First-principles data

When CaFeRhAs2 [I-4m2] is calculated with r²SCAN, the mean net atomic charge of Ca from Bader analysis is 1.44 e, the mean net atomic charge of Fe from Bader analysis is 0.45 e, the mean net atomic charge of Rh from Bader analysis is -0.55 e and the mean net atomic charge of As from Bader analysis is -0.67 e.